Computed values

Ga6Se5S (No. 8), two-dimensional structure, 1 layer; SevenNet-l3i5+D3(BJ) (machine-learned potential); energy of cleavage 0.31 J/m²
AlCl3 (R-3), sheet, 1 layer; HSE06+D3; energy of cleavage 0.14 J/m²
MnNiS4 (No. 12), two-dimensional structure, 1 layer; LDA; energy of cleavage 0.48 J/m²
PtInF6 (No. 12), two-dimensional structure, 2 layers; r²SCAN+rVV10; energy of cleavage 0.31 J/m²
CaOCl (No. 12), two-dimensional structure, 2 layers; HSE06+D3; energy of cleavage 0.17 J/m²
ScIn2Se4 (R-3m), sheet, 2 layers; r²SCAN+D3(BJ); energy of cleavage 0.29 J/m²
hexagonal ditungsten trinitride, two-dimensional structure, 2 layers; rVV10; energy of cleavage 0.63 J/m²
CaTlSCl (No. 160), two-dimensional structure, 3 layers; rev-vdW-DF2; energy of cleavage 0.58 J/m²
NbSn3S8 (No. 12), two-dimensional structure, 2 layers; r²SCAN+D3(BJ) (remark: doubtful: the cells may differ in a second way, such as a distortion that only some of them made, so their differences needn't come from the stated change); energy of cleavage 0.31 J/m²
ruthenium monosulfide (No. 129), two-dimensional structure, 2 layers; r²SCAN+rVV10+SOC; energy of cleavage 0.48 J/m²
Sb4STe5 (No. 8), two-dimensional structure, 3 layers; SevenNet-0+D3(BJ) (machine-learned potential); energy of cleavage 0.42 J/m²
Ga2SeS (No. 160), two-dimensional structure, 2 layers; r²SCAN+D3(BJ); energy of cleavage 0.27 J/m²